Task: estimate the MACE-MPA-0 (machine-learned potential) result for AgCaSbO4 in No. 82 (remark: doubtful: it relaxed to a cell whose proportions differ from the given one's by over 8%).
Answer: heat of formation -1.62 eV per atom

Task: estimate the DFT-PBEsol result for Al5Sb3As2 in Cm.
Answer: heat of formation -0.23 eV per atom

Task: estimate the DFT-r2SCAN result for In2Cu2NiCo3 in No. 69.
Answer: heat of formation 0.14 eV per atom

Q: What does DFT-r2SCAN give for Cs2WO2F4 in C2/m?
A: The heat of formation is -2.77 eV per atom.

Q: What does DFT-PBEsol give for Pd3W2Nb in No. 123?
A: The heat of formation is -0.07 eV per atom.

Q: What does DFT-HSE06 give for RhV3Hf2 in No. 166 (remark: doubtful: it includes the strain energy of another functional's geometry)?
A: The heat of formation is -0.41 eV per atom.

Task: estimate the DFT (LDA) result for Heusler Zn2YMg.
Answer: heat of formation -0.36 eV per atom

Task: estimate the optB88-vdW result for Co8Pd in No. 139 (remark: doubtful: it includes the strain energy of another functional's geometry).
Answer: heat of formation 0.05 eV per atom

Task: estimate the optB88-vdW result for ordered Sn0.4Ge0.6Se0.4Te0.6 in No. 160 (remark: doubtful: it includes the strain energy of another functional's geometry).
Answer: heat of formation -0.23 eV per atom

Q: What does DFT-PBEsol give for CuLiTe in No. 216?
A: The heat of formation is -0.46 eV per atom.

Q: What does PET-MAD-S 1.6 (machine-learned potential) give for In2BP3 in No. 119?
A: The heat of formation is -0.06 eV per atom.

Task: estimate the PET-OMAD-S+D3(BJ) (machine-learned potential) result for ordered SrGe0.5Si0.5N2 in No. 82.
Answer: heat of formation -1.13 eV per atom